| formula | space group | case | method | remark | result |
|---|---|---|---|---|---|
| Zr6NiTe2 | P-62m | - | MACE-MPA-0 (machine-learned potential) | - | volume 21.0 Å³ per atom |
| MgTiO3 | C2/c | - | DFT-PBEsol | doubtful | effective mass of electrons 3.32 m_e |
| Ta3VC4 | No. 11 | - | PET-OMAD-S (machine-learned potential) | - | formation energy from the elements -0.63 eV/atom |
| Co4Al3Si | No. 146 | (0001) biaxial strain, ε = +0.8% | SevenNet-l3i5 (machine-learned potential) | - | volume 12.0 Å³ per atom |